First-principles data

When a single gas-phase pair of neutral Mg and Ca atoms (lowest state found, E(AB) − E(A) − E(B)) is calculated with scalar-relativistic Hartree-Fock (remark: not checked against measurements), the interatomic potential energy U(r) at r = 1.5 Å is 14.92 eV, the interatomic potential energy U(r) at r = 1.6 Å is 11.48 eV, the interatomic potential energy U(r) at r = 1.8 Å is 7.362 eV, the interatomic potential energy U(r) at r = 2 Å is 5.012 eV, the interatomic potential energy U(r) at r = 2.2 Å is 3.342 eV and the interatomic potential energy U(r) at r = 2.4 Å is 2.234 eV. We ran scalar-relativistic PBE0 on a single gas-phase pair of neutral Cs and W atoms (lowest state found, E(AB) − E(A) − E(B)) (remark: not checked against measurements) and found that its interatomic potential energy U(r) at r = 0.9 Å is 502.7 eV, its interatomic potential energy U(r) at r = 1 Å is 322.6 eV and its interatomic potential energy U(r) at r = 1.1 Å is 210.4 eV. When an isolated pair of neutral Tc and I atoms (lowest electronic state found, relative to the separate atoms) is calculated with scalar-relativistic MP2 (remark: not checked against measurements; less sure, as one determinant describes the pair poorly), the interatomic potential energy U(r) at r = 2.4 Å is -2.437 eV. We ran scalar-relativistic Hartree-Fock on a single gas-phase pair of neutral Be and Se atoms (lowest state found, E(AB) − E(A) − E(B)) (remark: not checked against measurements) and found that its interatomic potential energy U(r) at r = 1.4 Å is 3.627 eV, its interatomic potential energy U(r) at r = 1.5 Å is 1.282 eV and its interatomic potential energy U(r) at r = 1.6 Å is -0.127 eV. When a single gas-phase pair of neutral Ti and Se atoms (lowest state found, E(AB) − E(A) − E(B)) is calculated with scalar-relativistic ωB97M-V (remark: not checked against measurements), the interatomic potential energy U(r) at r = 1.2 Å is 47.12 eV, the interatomic potential energy U(r) at r = 1.3 Å is 30.55 eV, the interatomic potential energy U(r) at r = 1.4 Å is 18.77 eV, the interatomic potential energy U(r) at r = 1.5 Å is 10.64 eV, the interatomic potential energy U(r) at r = 1.6 Å is 5.242 eV and the interatomic potential energy U(r) at r = 1.8 Å is -0.686 eV. When a single gas-phase pair of neutral Cl and Sn atoms (lowest state found, E(AB) − E(A) − E(B)) is calculated with scalar-relativistic ωB97M-V (remark: not checked against measurements), the interatomic potential energy U(r) at r = 0.25 Å is 8926.5 eV, the interatomic potential energy U(r) at r = 0.3 Å is 5964.4 eV, the interatomic potential energy U(r) at r = 0.35 Å is 4073.8 eV, the interatomic potential energy U(r) at r = 0.4 Å is 2856.6 eV, the interatomic potential energy U(r) at r = 0.45 Å is 2070.1 eV and the interatomic potential energy U(r) at r = 0.5 Å is 1543.3 eV. When a single gas-phase pair of neutral B and Kr atoms (lowest state found, E(AB) − E(A) − E(B)) is calculated with scalar-relativistic Hartree-Fock (remark: not checked against measurements), the interatomic potential energy U(r) at r = 1.5 Å is 6.710 eV, the interatomic potential energy U(r) at r = 1.6 Å is 4.960 eV, the interatomic potential energy U(r) at r = 1.8 Å is 3.004 eV, the interatomic potential energy U(r) at r = 2 Å is 1.872 eV, the interatomic potential energy U(r) at r = 2.2 Å is 1.177 eV and the interatomic potential energy U(r) at r = 2.4 Å is 0.727 eV. When an isolated pair of neutral Ni and In atoms (lowest electronic state found, relative to the separate atoms) is calculated with scalar-relativistic r2SCAN (remark: not checked against measurements), the interatomic potential energy U(r) at r = 0.7 Å is 626.6 eV, the interatomic potential energy U(r) at r = 0.8 Å is 380.8 eV, the interatomic potential energy U(r) at r = 0.9 Å is 239.7 eV, the interatomic potential energy U(r) at r = 1 Å is 152.5 eV, the interatomic potential energy U(r) at r = 1.1 Å is 97.06 eV and the interatomic potential energy U(r) at r = 1.2 Å is 61.20 eV.